First-principles data

[transition-state theory on optB88-vdW//r2SCAN+rVV10 (no better than guessing on published processes)] clean (0001) face of ruthenium versus the (0001) face of β-Si3N4 carrying 6.0 OH and 6.0 NH groups per square nanometer, initial uptake of tricarbonyl(trimethylenemethane)ruthenium after the inhibitor bis(dimethylamino)dimethylsilane (100 Pa; a layer with a one-molecule gap in each cell wherever it stays), precursor at 10 Pa (remark: r2SCAN+rVV10 missed its lab check on sticking probabilities; first steps on ideal surfaces, not a film's selectivity; the limits are for a further step that takes 1 s or no time; the slab has a lower form; this approach missed its lab check on selectivity; uptake on Ru(0001) may be too high): lower bound on log₁₀(r_Ru(0001)/r_Si3N4) for hydroxylated Si3N4 at 250 °C = 10.0, upper-bound log₁₀ uptake-rate ratio, Ru(0001)/hydroxylated Si3N4, at 250 °C = 11.3